Simulation summary

the elementary step Ni(CH₂CHCH₂)₂(ads) → Ni(CH₂CHCH₂)(CH₂CCH₂)(ads) + H(ads) on SiCl-precovered (8.6 nm⁻²) δ-Ni₂Si(100) with Ni termination, indexed in the b < a < c setting (1.05 nm² cell) was studied in rev-vdW-DF2 (remark: the layer has a lower arrangement that the search missed; the surface itself rearranges; the layer rearranges into a higher form than its reference, and a lower one may exist; the barrier may be too low, as DFT didn't follow the whole path), where its C-H distance in the transition state (breaking bond) equals 1.54 Å, its magnitude of the transition state's imaginary frequency (rigid slab) equals 228 cm-1 and its zero-point correction to the forward barrier equals -0.15 eV.